| Formula | Space group | Method | Remark | Formation energy [eV per atom] |
|---|---|---|---|---|
| NiIr2Ge4 | C2/m, monoclinic | BEEF-vdW | doubtful: it includes the strain energy of another functional's geometry | -0.19 |
| SrRuGe3 | P63/mmc | r²SCAN+SOC | doubtful: it includes the strain energy of another functional's geometry | -0.43 |